Calculated properties

Y2BiO5 [P21/c, #14] | r2SCAN | formation energy -2.77 eV per atom
Ca3NiAl3Si2 [P-62m, #189] | r2SCAN | formation energy -0.48 eV per atom
Sr3Au2Ga4 [C2/m, #12] | r2SCAN | formation energy -0.66 eV per atom
Co3Ni4Pd [C2/m, #12] | r2SCAN | formation energy 0.03 eV per atom